First-principles data

Zn4Y in No. 139 was studied in r2SCAN meta-GGA, where its Vzz at the Y nucleus equals -3.35 ×10²¹ V/m², its EFG asymmetry (Y) equals 0.00, its Vzz at the Zn nucleus equals 3.08 ×10²¹ V/m², its EFG asymmetry (Zn) equals 0.50, its magnitude of the Zn quadrupole coupling constant equals 9.08 MHz and its highest Zn NQR frequency equals 2.61 MHz.
ScFe2Sr3O9 in No. 164 was studied in r2SCAN+U, where its Drude plasma energy ħΩ_p equals 2.22 eV, its square root of the mean-square Fermi velocity equals 3.88 ×10⁵ m/s, its bulk resistivity × electron mean free path equals 41.1 ×10⁻¹⁶ Ω m², its minimum plasma frequency equals 2.20 eV, its largest intraband plasma frequency equals 2.23 eV and its ρ × λ (best axis) equals 40.7 ×10⁻¹⁶ Ω m².